{"formula": "aqueous conversion of H3PO4 and Si(OH)2(OSiH3)2 into H2O and Si(OH)(OSiH3)2(OP(O)(OH)2)", "case": "1 mol dm⁻³ in pure water, undissociated forms, no explicit solvent", "xc": "PBE0-D3(BJ)/SMD//B3LYP-D4", "remark": "checked against only a few measurements", "ΔG_rxn at 25 °C [kJ mol⁻¹]": 3.3}
{"formula": "aqueous reaction H3PO4 + Zn(OH)(OGa(OH)2(H2O))(H2O)2 → P(O)(OH)2(OGa(OH)2(H2O)) + Zn(OH)2(H2O)2", "case": "1 mol dm⁻³ in pure water, undissociated forms, no explicit solvent", "xc": "r²SCAN-D4/SMD//B3LYP-D4", "remark": "checked against only a few measurements", "ΔG_rxn at 25 °C [kJ mol⁻¹]": 33.7}
{"formula": "aq. reaction producing SiF(OH)(CH3)(SiH3) + H2 from SiH(OH)(CH3)(SiH3) + HF", "case": "1 mol dm⁻³ in pure water, undissociated forms, no explicit solvent", "xc": "r²SCAN-D4/SMD//B3LYP-D4", "remark": "checked against only a few measurements; the continuum hydrates HF too weakly", "ΔG_rxn at 25 °C [kJ mol⁻¹]": -128.1}
{"formula": "aqueous-phase reaction between H2O2 and Ge(OH)3(OGeF2(OH)) producing GeF2(OH)(OOH) and Ge(OH)4", "case": "1 mol dm⁻³ in pure water, undissociated forms, no explicit solvent", "xc": "ωB97M-V/SMD//B3LYP-D4", "remark": "checked against only a few measurements", "ΔG_rxn at 25 °C [kJ mol⁻¹]": 24.8, "electronic reaction energy [kJ mol⁻¹]": 31.2}
{"formula": "aq. reaction producing NH3 + TiF4 from HF + TiF3(NH2)", "case": "1 mol dm⁻³ in pure water, undissociated forms, no explicit solvent", "xc": "PBE0-D3(BJ)/SMD//B3LYP-D4", "remark": "checked against only a few measurements; the continuum hydrates HF too weakly", "ΔG_rxn at 25 °C [kJ mol⁻¹]": -76.6}
{"formula": "aq. reaction producing H2O + Ga(OH)2(OSbH2)(H2O) from H2O2 + Ga(OH)2(SbH2)(H2O)", "case": "1 mol dm⁻³ in pure water, undissociated forms, no explicit solvent", "xc": "r²SCAN-D4/SMD//B3LYP-D4", "remark": "checked against only a few measurements", "ΔG_rxn at 25 °C [kJ mol⁻¹]": -337.3}
{"formula": "aq. reaction producing GeH4 + GeCl(OH)2(GeH3) from HCl + Ge(OH)2(GeH3)2", "case": "1 mol dm⁻³ in pure water, undissociated forms, no explicit solvent", "xc": "PBE0-D3(BJ)/SMD//B3LYP-D4", "remark": "checked against only a few measurements", "ΔG_rxn at 25 °C [kJ mol⁻¹]": -56.0}
{"formula": "forward reaction of the aqueous equilibrium Si(OH)(CH3)2(OSi(OH)3) + H2O ⇌ Si(OH)2(CH3)2 + Si(OH)4", "case": "1 mol dm⁻³ in pure water, undissociated forms, no explicit solvent", "xc": "LC-ωPBE-D3(BJ)/SMD//B3LYP-D4", "remark": "checked against only a few measurements", "ΔG_rxn at 25 °C [kJ mol⁻¹]": 6.0}
{"formula": "aq. reaction producing H2O + GeH(OH)(SiH3)2 from H2O2 + GeH2(SiH3)2", "case": "1 mol dm⁻³ in pure water, undissociated forms, no explicit solvent", "xc": "DLPNO-CCSD(T)/CBS//B3LYP-D4 plus ωB97M-V/SMD solvation", "remark": "checked against only a few measurements", "ΔG_rxn at 25 °C [kJ mol⁻¹]": -354.8}
{"formula": "aq. reaction producing SiF(OH)(SiH3)(SnH3) + H2 from HF + SiH(OH)(SiH3)(SnH3)", "case": "1 mol dm⁻³ in pure water, undissociated forms, no explicit solvent", "xc": "ωB97M-V/C-PCM//B3LYP-D4", "remark": "checked against only a few measurements", "ΔG_rxn at 25 °C [kJ mol⁻¹]": -111.5}
{"formula": "aq. reaction producing CH3COOH + SiH3(OH) from CH3C(O)OOH + SiH4", "case": "1 mol dm⁻³ in pure water, undissociated forms, no explicit solvent", "xc": "ωB97M-V/C-PCM//B3LYP-D4", "remark": "checked against only a few measurements", "ΔG_rxn at 25 °C [kJ mol⁻¹]": -411.5}
{"formula": "aq. reaction producing CH4 + SiF(OH)(CH3)2 from Si(OH)(CH3)3 + HF", "case": "1 mol dm⁻³ in pure water, undissociated forms, no explicit solvent", "xc": "LC-ωPBE-D3(BJ)/SMD//B3LYP-D4", "remark": "checked against only a few measurements; the continuum hydrates HF too weakly", "ΔG_rxn at 25 °C [kJ mol⁻¹]": -142.8}
{"formula": "aq. reaction producing InCl2(ONH2)(H2O) + H2O from H2O2 + InCl2(NH2)(H2O)", "case": "1 mol dm⁻³ in pure water, undissociated forms, no explicit solvent", "xc": "DLPNO-CCSD(T)/CBS//B3LYP-D4 plus ωB97M-V/SMD solvation", "remark": "checked against only a few measurements", "ΔG_rxn at 25 °C [kJ mol⁻¹]": -70.6}
{"formula": "aqueous conversion of Si(OH)(NH2)3 and H3PO4 into NH3 and Si(OH)(NH2)2(OP(O)(OH)2)", "case": "1 mol dm⁻³ in pure water, undissociated forms, no explicit solvent", "xc": "DLPNO-CCSD(T)/CBS//B3LYP-D4 plus ωB97M-V/SMD solvation", "remark": "checked against only a few measurements", "ΔG_rxn at 25 °C [kJ mol⁻¹]": -74.4}
{"formula": "the aqueous reaction CH3C(O)OOH + Si(OH)3(GeH3) → CH3COOH + Si(OH)3(OGeH3)", "case": "undissociated molecules at 1 mol/L in pure water, no explicit solvent", "xc": "ωB97M-V/C-PCM//B3LYP-D4", "remark": "checked against only a few measurements", "ΔG_rxn at 25 °C [kJ mol⁻¹]": -468.5}
{"formula": "the aqueous reaction CH3C(O)OOH + SiH(OH)(SiH3)2 → CH3COOH + SiH(OH)(SiH3)(OSiH3)", "case": "undissociated molecules at 1 mol/L in pure water, no explicit solvent", "xc": "PBE0-D3(BJ)/SMD//B3LYP-D4", "remark": "checked against only a few measurements", "ΔG_rxn at 25 °C [kJ mol⁻¹]": -501.0}
{"formula": "transformation of H2SO4 + Si(OH)3(OSiH3) into Si(OH)3(OS(O)2(OH)) + SiH3(OH) with H2O as the solvent", "case": "1 mol dm⁻³ in pure water, undissociated forms, no explicit solvent", "xc": "PBE0-D3(BJ)/SMD//B3LYP-D4", "remark": "checked against only a few measurements", "ΔG_rxn at 25 °C [kJ mol⁻¹]": 19.3}
{"formula": "the aqueous reaction H2O + Si(OH)3(OSi(OH)2(OSi(OH)3)) → Si(OH)4 + Si(OH)3(OSi(OH)3)", "case": "undissociated molecules at 1 mol/L in pure water, no explicit solvent", "xc": "ωB97M-V/C-PCM//B3LYP-D4", "remark": "checked against only a few measurements", "ΔG_rxn at 25 °C [kJ mol⁻¹]": 9.0}
{"formula": "aqueous reaction HF + H11N7Si4 (SMILES N[Si]12N[SiH]3N[SiH](N[SiH](N3)N1)N2) → H12FN7Si4 (SMILES N[SiH]1N[SiH]2N[SiH](N1)N[Si](N)(F)N2)", "case": "1 mol dm⁻³ in pure water, undissociated forms, no explicit solvent", "xc": "PBE0-D3(BJ)/SMD//B3LYP-D4", "remark": "checked against only a few measurements; the continuum hydrates HF too weakly", "ΔG_rxn at 25 °C [kJ mol⁻¹]": -129.2}
{"formula": "the aqueous reaction HF + [Si(OH)3(OIn(OH)3)]⁻ → Si(OH)4 + [InF(OH)3]⁻", "case": "undissociated molecules at 1 mol/L in pure water, no explicit solvent", "xc": "PBE0-D3(BJ)/SMD//B3LYP-D4", "remark": "checked against only a few measurements; the continuum hydrates HF too weakly; continuum solvation is poor at so high a charge", "ΔG_rxn at 25 °C [kJ mol⁻¹]": -26.5}
{"formula": "aqueous reaction H2O + H16GeSi9 (SMILES [SiH2]1[SiH]2[SiH2][SiH]3[SiH2][SiH]1[SiH2][GeH]([SiH2]2)[SiH2]3) → H18GeOSi9 (SMILES [OH][GeH]1[SiH2][SiH]2[SiH2][SiH]([SiH3])[SiH2][SiH]([SiH2]2)[SiH2]1)", "case": "1 mol dm⁻³ in pure water, undissociated forms, no explicit solvent", "xc": "LC-ωPBE-D3(BJ)/SMD//B3LYP-D4", "remark": "checked against only a few measurements", "ΔG_rxn at 25 °C [kJ mol⁻¹]": 52.6}
{"formula": "aq. reaction producing AsH3 + GaCl3(H2O) from HCl + GaCl2(AsH2)(H2O)", "case": "1 mol dm⁻³ in pure water, undissociated forms, no explicit solvent", "xc": "PBE0-D3(BJ)/SMD//B3LYP-D4", "remark": "checked against only a few measurements", "ΔG_rxn at 25 °C [kJ mol⁻¹]": -48.7}
{"formula": "aq. reaction producing NH3 + InCl2(OH)(H2O) from H2O + InCl2(NH2)(H2O)", "case": "1 mol dm⁻³ in pure water, undissociated forms, no explicit solvent", "xc": "DLPNO-CCSD(T)/CBS//B3LYP-D4 plus ωB97M-V/SMD solvation", "remark": "checked against only a few measurements", "ΔG_rxn at 25 °C [kJ mol⁻¹]": 43.3}
{"formula": "forward reaction of the aqueous equilibrium SiF2(NH2)(N(SiH3)2) + H2O ⇌ SiF2(OH)(NH2) + SiH3(NHSiH3)", "case": "1 mol dm⁻³ in pure water, undissociated forms, no explicit solvent", "xc": "PBE0-D3(BJ)/SMD//B3LYP-D4", "remark": "checked against only a few measurements", "ΔG_rxn at 25 °C [kJ mol⁻¹]": -38.1}